* Sr2Pd3AuSnGe3 in Cm: PET-OMAD-S (machine-learned potential) bulk modulus 86 GPa
* Y<sub>3</sub>Au<sub>2</sub>Al in P4/mmm: DFT-PBEsol bulk modulus 85 GPa
* LaY4Al5 in P4/mmm: PET-OMat-S (machine-learned potential) bulk modulus 61 GPa
* MnNi<sub>5</sub>Zn<sub>6</sub> in Immm: PET-OMat-S (machine-learned potential) bulk modulus 133 GPa
* Rb<sub>2</sub>PdSe<sub>2</sub> in Immm: BEEF-vdW bulk modulus 25 GPa
* FeIr5In4 in P4/mmm: DFT (r2SCAN) bulk modulus 205 GPa
* Co<sub>6</sub>Pd in I4/mmm: PET-OMat-S (machine-learned potential) bulk modulus 155 GPa
* InGa<sub>2</sub>BAs<sub>4</sub> in Cm: DFT-PBEsol bulk modulus 74 GPa
* SnBe2SiSb2As2 in P1: DFT-PBEsol bulk modulus 64 GPa
* Mn<sub>2</sub>Co<sub>3</sub>Ni<sub>3</sub> in P4mm: DFT-PBEsol (remark: doubtful) bulk modulus 208 GPa
* Ag3Au2In in P1: SevenNet-l3i5 (machine-learned potential) bulk modulus 95 GPa
* Pd<sub>6</sub>Au<sub>5</sub>Ag in P2/m: DFT-PBEsol bulk modulus 185 GPa